LAK on r2SCAN geometries run on non-crystalline In–Ga–Zn oxide with [In]:[Ga]:[Zn] = 3:2:1, O atom (bonded to 2 In and 1 Ga; 3.30 Å from the defect) at interstitial H (charge +1; as a hydroxyl; nearest metals In at 2.4 Å, In at 2.6 Å, Ga at 2.6 Å, Ga at 2.6 Å and Zn at 2.7 Å) (remark: such values missed their lab check; a learned potential made the glass) finished: quadrupole coupling C_Q of ¹⁷O = 4.45 MHz
LAK on r2SCAN geometries run on InGaZnO4 (amorphous, quench rate = 270 K/ps), O atom (bonded to 2 In and 2 Zn at 1.99 to 2.09 Å), quenched structure 3, no defects (remark: such values missed their lab check; a learned potential made the glass) finished: quadrupole coupling C_Q of ¹⁷O = -2.10 MHz